[r2SCAN+rVV10] Ga3Bi5 (C2/m): formation enthalpy = 0.02 eV per atom
[r2SCAN+U] cadmium manganese titanium oxide CdMn3Ti2O8 (C2221, orthorhombic): energy lowering from the most stable collinear to a spiral spin structure = 0.0 meV per magnetic atom, deviation from collinearity of the nearest mutually rotated spins in the spin spiral = 0.00 °, turn angle per unit length of the magnetic spiral = 0 ° per nm